First-principles data

Calculations on tetragonal Mg1 Se1 (P4/nmm) with DD-RSH-CAM with spin-orbit coupling yield a calculated energy by which the lowest direct gap exceeds the band gap with the DD-RSH-CAM functional of 0.00 eV. With DD-RSH-CAM with spin-orbit coupling, we obtain for monoclinic As1 Rb3 S2 Se1 Te1 (P2₁/c) a calculated energy by which the lowest direct gap exceeds the band gap with the DD-RSH-CAM functional of 0.00 eV. With DD-RSH-CAM, we obtain for tetragonal Mg1 S1 (I4/mcm) a calculated energy by which the lowest direct gap exceeds the band gap with the DD-RSH-CAM functional of 0.00 eV. With DD-RSH-CAM with spin-orbit coupling, we obtain for Rh2O3(II)-type Ga₂O₃ a calculated energy by which the lowest direct gap exceeds the band gap with the DD-RSH-CAM functional of 0.15 eV.